Simulation summary

## zinc-blende InP, indium-site rhodium, spin-polarized, total moment 1 μB at charge state +1 and 2 μB at charge state 0
HISS results
remark: the spin is unsure; such barriers missed their lab check, and real ones can be far lower
Marcus activation energy for electron capture by the defect in charge state +1: 1.14 eV
Marcus hole-capture barrier, q = 0: 0.08 eV

## tetragonal rutile SnO2, tin-site iridium, spin-polarized, total moment 1 μB at charge state +2 and 2 μB at charge state +1
r²SCAN results
remark: one charge would lose its carrier to a band; from an extrapolated curve; such barriers missed their lab check, and real ones can be far lower
Marcus activation energy for electron capture by the defect in charge state +2: 0.82 eV
Marcus hole-capture barrier, q = +1: 0.26 eV

## monoclinic HfO2 [P21/c], Ba on Hf's site next to interstitial H, net spin 1 μB at charge -2 and 0 μB at charge -3
HSE results
remark: one charge is never the lowest (negative U); the host also self-traps holes; such barriers missed their lab check, and real ones can be far lower
Marcus hole-capture barrier, q = -3: 0.09 eV

## 4H-SiC [P63mc], vacancy of Si next to interstitial F, on the quasi-cubic site of Si, net spin 2 μB at charge -1 and 1 μB at charge -2
HISS results
remark: the spin is unsure; such barriers missed their lab check, and real ones can be far lower
Marcus activation energy for electron capture by the defect in charge state -1: 0.07 eV

## wurtzite AlN [P63mc], P on N's site, net spin 1 μB at charge +1 and 0 μB at charge 0
HSE results
remark: such barriers missed their lab check, and real ones can be far lower
Marcus hole-capture barrier, q = 0: 0.01 eV

## c-Si, zinc on a lattice site neighboring a carbon interstitial defect, spin-polarized, total moment 1 μB at charge state +1 and 0 μB at charge state 0
HISS results
remark: it has rearranged away from the named sites; the same atoms are lower as another defect; such barriers missed their lab check, and real ones can be far lower
Marcus activation energy for electron capture by the defect in charge state +1: 0.26 eV
classical hole-capture energy barrier from the crossing of the configuration-coordinate curves, initial charge 0: 0.20 eV
Marcus hole-capture barrier, q = 0: 0.05 eV

## α-Ge, bismuth on a lattice site neighboring carbon on a lattice site, spin-polarized, total moment 1 μB at charge state 0 and 0 μB at charge state -1
HSE results
remark: such barriers missed their lab check, and real ones can be far lower
Marcus activation energy for electron capture by the defect in charge state 0: 0.00 eV
Marcus hole-capture barrier, q = -1: 0.57 eV

## InGaZnO4 [P2/m], Al on Zn's site next to a vacancy of Zn, with its cations ordered, net spin 1 μB at charge 0 and 0 μB at charge -1
r²SCAN results
remark: one charge is never the lowest (negative U); from an extrapolated curve; such barriers missed their lab check, and real ones can be far lower
Marcus activation energy for electron capture by the defect in charge state 0: 1.10 eV
classical hole-capture energy barrier from the crossing of the configuration-coordinate curves, initial charge -1: 0.04 eV
Marcus hole-capture barrier, q = -1: 0.04 eV

## rutile TiO2, titanium-site iron, spin-polarized, total moment 5 μB at charge state -1 and 4 μB at charge state -2
HISS results
remark: depends on the cell's size; such barriers missed their lab check, and real ones can be far lower
Marcus activation energy for electron capture by the defect in charge state -1: 0.02 eV

## β-Si3N4, silicon-site aluminum neighboring a vacancy on the nitrogen sublattice, at the N site with 3 Si neighbors (average distance 1.73 Å), spin moment 0 μB in the +2 charge state and 1 μB in the +1 charge state
DD-r2SCAN results
remark: one charge is never the lowest (negative U); such barriers missed their lab check, and real ones can be far lower
Marcus activation energy for electron capture by the defect in charge state +2: 1.08 eV
classical hole-capture energy barrier from the crossing of the configuration-coordinate curves, initial charge +1: 0.00 eV
Marcus hole-capture barrier, q = +1: 0.00 eV

## zinc-blende GaAs, arsenic-site sulfur neighboring a vacancy on the arsenic sublattice, spin-polarized, total moment 1 μB at charge state +1 and 0 μB at charge state 0
r²SCAN results
remark: one charge is never the lowest (negative U); other motions may carry the capture; one vibration describes it poorly; from an extrapolated curve; such barriers missed their lab check, and real ones can be far lower
Marcus activation energy for electron capture by the defect in charge state +1: 0.15 eV

## bixbyite In2O3 [Ia-3, No. 206], indium-site manganese, indium site having 6 oxygen neighbours, mean distance 2.18 Å, excess of spin-up over spin-down worth 3 μB at charge +1 and 4 μB at charge 0, charge 0 relaxed to a metastable form
HISS results
remark: the carrier changes its orbital on the way; such barriers missed their lab check, and real ones can be far lower
Marcus activation energy for electron capture by the defect in charge state +1: 0.01 eV

## zinc-blende SiGe [F-43m], Sb on Si's site next to a vacancy of Si, an ordered alloy, net spin 1 μB at charge 0 and 2 μB at charge -1
HISS results
remark: the same atoms are lower as another defect; the spin is unsure; such barriers missed their lab check, and real ones can be far lower
Marcus activation energy for electron capture by the defect in charge state 0: 0.48 eV

## wurtzite GaN [P63mc], Ge on Ga's site next to Mn on Ga's site, net spin 3 μB at charge +2 and 4 μB at charge +1
HSE results
remark: the pair isn't bound at some charges; such barriers missed their lab check, and real ones can be far lower
Marcus activation energy for electron capture by the defect in charge state +2: 1.69 eV
classical hole-capture energy barrier from the crossing of the configuration-coordinate curves, initial charge +1: 0.01 eV
Marcus hole-capture barrier, q = +1: 0.02 eV

## zinc-blende GaSb, antimony on the gallium site, spin-polarized, total moment 0 μB at charge state +2 and 1 μB at charge state +1
HSE results
remark: such barriers missed their lab check, and real ones can be far lower
Marcus activation energy for electron capture by the defect in charge state +2: 0.28 eV
classical hole-capture energy barrier from the crossing of the configuration-coordinate curves, initial charge +1: 0.22 eV
Marcus hole-capture barrier, q = +1: 0.22 eV

## wurtzite ZnO [P6_3mc, No. 186], zinc-site silver neighboring a vacancy on the zinc sublattice, spin-polarized, total moment 2 μB at charge state +1 and 1 μB at charge state 0
HISS results
remark: the spin is unsure; a lower electronic state was found; other motions may carry the capture; such barriers missed their lab check, and real ones can be far lower
Marcus activation energy for electron capture by the defect in charge state +1: 0.71 eV